First-principles data

1. non-crystalline In–Ga–Zn oxide with [In]:[Ga]:[Zn] = 2:3:1, H atom (neighbours Ga at 1.60 Å (which has 4 O), In at 2.31 Å (5 O); nearest O at 2.58 and 2.63 Å) at an O vacancy holding one H (charge +1; as H on metal; the missing O was bonded to 2 In and 2 Ga; nearest metals Ga at 1.9 Å, Ga at 2.4 Å, In at 2.4 Å, In at 2.8 Å and In at 3.4 Å): HSE06 on r2SCAN geometries (remark: such values missed their lab check, which had only other elements; a learned potential made the glass) ²H QCC (C_Q) 0.067 MHz, asymmetry ηQ of the quadrupole coupling tensor 0.17
2. amorphous In-Ga-Zn oxide (In:Ga:Zn = 3:2:1), H atom (neighbours Ga at 1.57 Å (which has 4 O), In at 2.27 Å (4 O); nearest O at 2.40 and 2.51 Å) at an O vacancy holding one H (charge -1; as H on metal; the missing O was bonded to 1 In, 2 Ga and 1 Zn; nearest metals Ga at 1.8 Å, Ga at 2.2 Å, In at 2.5 Å, Ga at 3.0 Å and Zn at 3.2 Å): r2SCAN (remark: such values missed their lab check, which had only other elements; a learned potential made the glass; it may ionize in a larger cell; metals trap two of the electrons, and in HSE06 such forms are almost never as stable as charge +1; includes a lasting rearrangement of the glass) ²H QCC (C_Q) 0.069 MHz, asymmetry ηQ of the quadrupole coupling tensor 0.03
3. amorphous Ga-Zn oxide (Ga:Zn = 2:1), H atom (neighbours Ga at 1.54 Å (which has 3 O), Zn at 2.16 Å (4 O); nearest O at 2.37 and 2.79 Å) at interstitial H (charge -1; as H on metal; nearest metals Ga at 1.5 Å, Zn at 2.2 Å, Ga at 2.7 Å, Ga at 3.2 Å and Zn at 3.7 Å): LAK on r2SCAN geometries (remark: such values missed their lab check, which had only other elements; a learned potential made the glass; usually not the lowest form at this charge) ²H QCC (C_Q) 0.083 MHz, asymmetry ηQ of the quadrupole coupling tensor 0.10
4. amorphous In-Ga-Zn oxide (In:Ga:Zn = 4:1:1), H atom (of a hydroxyl; nearest O at 0.979 and 2.02 Å; its O has Ga at 2.21 Å (which has 5 O), In at 2.22 Å (5 O), In at 2.32 Å (5 O)) at an O vacancy holding two H (charge +2; as one H on metal and a hydroxyl; the missing O was bonded to 3 In; nearest metals In at 2.1 Å, In at 2.1 Å, In at 2.2 Å, In at 3.0 Å and In at 3.5 Å): LAK on r2SCAN geometries (remark: such values missed their lab check, which had only other elements; a learned potential made the glass; the structure isn't a minimum in HSE06) ²H QCC (C_Q) 0.257 MHz, asymmetry ηQ of the quadrupole coupling tensor 0.07
5. a-Ga-Zn-O (cation ratio Ga:Zn = 5:1), H atom (neighbours Ga at 1.62 Å (which has 4 O); nearest O at 2.49 and 2.56 Å) at an O vacancy holding two H (charge 0; as two H on metals; the missing O was bonded to 3 Ga; nearest metals Ga at 1.7 Å, Ga at 1.9 Å, Ga at 2.0 Å, Ga at 3.2 Å and Zn at 3.2 Å): HSE06 on r2SCAN geometries (remark: such values missed their lab check, which had only other elements; a learned potential made the glass; includes a lasting rearrangement of the glass) ²H QCC (C_Q) 0.060 MHz, asymmetry ηQ of the quadrupole coupling tensor 0.24
6. amorphous In-Zn oxide (In:Zn = 1:1), H atom (neighbours In at 1.82 Å (which has 5 O), Zn at 2.10 Å (4 O); nearest O at 2.61 and 2.80 Å) at an O vacancy holding one H (charge -1; as H on metal; the missing O was bonded to 1 In and 3 Zn; nearest metals Zn at 2.2 Å, Zn at 2.2 Å, Zn at 2.2 Å, In at 2.3 Å and Zn at 2.7 Å): r2SCAN (remark: such values missed their lab check, which had only other elements; a learned potential made the glass; it may ionize in a larger cell; metals trap two of the electrons, and in HSE06 such forms are almost never as stable as charge +1) ²H QCC (C_Q) 0.048 MHz, asymmetry ηQ of the quadrupole coupling tensor 0.13
7. non-crystalline In–Ga–Zn oxide with [In]:[Ga]:[Zn] = 1:2:1, H atom (neighbours Ga at 1.60 Å (which has 4 O), Zn at 2.09 Å (4 O); nearest O at 2.38 and 2.47 Å) at interstitial H (charge -1; as H on metal; nearest metals Ga at 1.6 Å, Zn at 2.1 Å, In at 2.8 Å, Zn at 3.0 Å and Zn at 3.2 Å): r2SCAN (remark: such values missed their lab check, which had only other elements; a learned potential made the glass; usually not the lowest form at this charge) ²H QCC (C_Q) 0.063 MHz, asymmetry ηQ of the quadrupole coupling tensor 0.28
8. low-density amorphous InGaZnO4 (5.53 g/cm³), H atom (neighbours Ga at 1.64 Å (which has 3 O), In at 2.11 Å (5 O); nearest O at 2.73 and 2.76 Å) at an O vacancy holding two H (charge 0; as two H on metals; the missing O was bonded to 3 In and 1 Ga; nearest metals Ga at 1.9 Å, In at 2.3 Å, In at 2.4 Å, In at 2.8 Å and Zn at 3.3 Å): r2SCAN (remark: such values missed their lab check, which had only other elements; a learned potential made the glass; includes a lasting rearrangement of the glass) ²H QCC (C_Q) 0.062 MHz, asymmetry ηQ of the quadrupole coupling tensor 0.31
9. amorphous In-Ga-Zn oxide (In:Ga:Zn = 5:1:6), H atom (neighbours In at 1.73 Å (which has 3 O), In at 2.20 Å (4 O); nearest O at 2.39 and 2.71 Å) at an O vacancy holding one H (charge +1; as H on metal; the missing O was bonded to 2 In and 2 Zn; nearest metals Zn at 2.0 Å, In at 2.1 Å, In at 2.1 Å, Ga at 3.7 Å and Ga at 3.7 Å): r2SCAN (remark: such values missed their lab check, which had only other elements; a learned potential made the glass; includes a lasting rearrangement of the glass) ²H QCC (C_Q) 0.066 MHz, asymmetry ηQ of the quadrupole coupling tensor 0.30
10. non-crystalline In–Ga–Zn oxide with [In]:[Ga]:[Zn] = 2:1:3, H atom (neighbours Zn at 1.55 Å (which has 3 O), Zn at 1.75 Å (4 O), Zn at 1.92 Å (4 O); nearest O at 2.13 and 2.72 Å) at interstitial H (charge -1; as H on metal; nearest metals Zn at 1.5 Å, Zn at 1.8 Å, Zn at 1.9 Å, Zn at 2.9 Å and Zn at 3.4 Å): r2SCAN (remark: such values missed their lab check, which had only other elements; a learned potential made the glass; usually not the lowest form at this charge; includes a lasting rearrangement of the glass) ²H QCC (C_Q) 0.087 MHz, asymmetry ηQ of the quadrupole coupling tensor 0.35